Simulation summary

When a neutral Sb interstitial in Ga5Al2As6Sb [R3m] (42-atom cell) is calculated with HISS (remark: doubtful), the total spin moment per cell is 0.000 Bohr magnetons and the maximum spin magnetic moment on a single atom is 0.067 Bohr magnetons.

We ran DFT (r2SCAN) on a neutral Mg vacancy in MgCo [Fd-3m] (24-atom cell) (remark: doubtful) and found that its total spin moment per cell is 20.23 Bohr magnetons.

We ran DFT (PBEsol) on N substituting for O in Cd1 Mg1 O4 Zn2 [I-4, tetragonal] (1 in 16) and found that its total spin moment per cell is 1 Bohr magnetons and its maximum spin magnetic moment on a single atom is 0.443 Bohr magnetons.

When Al substituting for V in TiVO4 [Pca21] (1 in 8) is calculated with r²SCAN+rVV10, the total spin moment per cell is 6 Bohr magnetons and the maximum spin magnetic moment on a single atom is 0.800 Bohr magnetons.